When a Mg-for-Al substitution paired with a H interstitial defect (Mg<sub>Al</sub>–H<sub>i</sub>) in corundum (Al<sub>2</sub>O<sub>3</sub>) (charge -1, spin 1/2, about C3 symmetry) is calculated with DD-PBE0 on HSE06 geometries (remark: this charge is never the stable one), the sum of Al atomic spin populations is 0.01 electrons, the sum of H atomic spin populations is 0.68 electrons, the sum of Mg atomic spin populations is 0.01 electrons and the sum of O atomic spin populations is 0.30 electrons.